Within r2SCAN, La2ScSbO7 (space group Imma) (at 600 K) is found to have a percentage ratio of third-order to harmonic forces under classical thermal sampling of 20, a percent of heat-carrying phonon scattering due to four-phonon processes of 22 and an off-diagonal contribution to lattice thermal conductivity in percent of 33.
cubic Na3Co(CO3)2Cl (space group Fd-3) (calculated at 300 K) was studied in r2SCAN+U, where its percentage ratio of third-order to harmonic forces under classical thermal sampling equals 14, its percent of heat-carrying phonon scattering due to four-phonon processes equals 11 and its off-diagonal contribution to lattice thermal conductivity in percent equals 38.
Within r2SCAN+rVV10, orthorhombic BaS3 (space group P21212) (calculated at 300 K) is found to have a percentage ratio of third-order to harmonic forces under classical thermal sampling of 24, a percent of heat-carrying phonon scattering due to four-phonon processes of 13 and an off-diagonal contribution to lattice thermal conductivity in percent of 17.
Within r2SCAN+rVV10, Nd3AgSiSe7 (space group P63) (at 300 K) is found to have a percentage ratio of third-order to harmonic forces under classical thermal sampling of 17, a percent of heat-carrying phonon scattering due to four-phonon processes of 7 and an off-diagonal contribution to lattice thermal conductivity in percent of 11.
rhombohedral NiPtF6 (space group R-3) (calculated at 600 K) was studied in r2SCAN+U, where its percentage ratio of third-order to harmonic forces under classical thermal sampling equals 23, its percent of heat-carrying phonon scattering due to four-phonon processes equals 14 and its off-diagonal contribution to lattice thermal conductivity in percent equals 8.
Within r2SCAN+U, orthorhombic Mg14NiCoO16 (space group Pmmm) (calculated at 300 K) is found to have a percentage ratio of third-order to harmonic forces under classical thermal sampling of 13 and a percent of heat-carrying phonon scattering due to four-phonon processes of 4.
double perovskite NaLa2TaO6 (calculated at 300 K) was studied in r2SCAN, where its percentage ratio of third-order to harmonic forces under classical thermal sampling equals 16, its percent of heat-carrying phonon scattering due to four-phonon processes equals 11 and its off-diagonal contribution to lattice thermal conductivity in percent equals 19.
Bi3SbTe6 (space group R-3m) (at 300 K) was studied in r2SCAN+rVV10, where its percentage ratio of third-order to harmonic forces under classical thermal sampling equals 21, its percent of heat-carrying phonon scattering due to four-phonon processes equals 7 and its off-diagonal contribution to lattice thermal conductivity in percent equals 15.
tetragonal MgNi2O4 (space group I41/a) (calculated at 600 K) was studied in r2SCAN+U, where its percentage ratio of third-order to harmonic forces under classical thermal sampling equals 21, its percent of heat-carrying phonon scattering due to four-phonon processes equals 5 and its off-diagonal contribution to lattice thermal conductivity in percent equals 7.
MgMnSbO6 (space group P-31c) (at 300 K) was studied in r2SCAN+U, where its percentage ratio of third-order to harmonic forces under classical thermal sampling equals 18, its percent of heat-carrying phonon scattering due to four-phonon processes equals 3 and its off-diagonal contribution to lattice thermal conductivity in percent equals 6.
orthorhombic Dy3ReO7 (space group C2221) (calculated at 600 K) was studied in r2SCAN, where its percentage ratio of third-order to harmonic forces under classical thermal sampling equals 21, its percent of heat-carrying phonon scattering due to four-phonon processes equals 20 and its off-diagonal contribution to lattice thermal conductivity in percent equals 39.
monoclinic La2Ti4O11 (space group C2/c) (calculated at 300 K) was studied in r2SCAN, where its percentage ratio of third-order to harmonic forces under classical thermal sampling equals 14, its percent of heat-carrying phonon scattering due to four-phonon processes equals 9 and its off-diagonal contribution to lattice thermal conductivity in percent equals 26.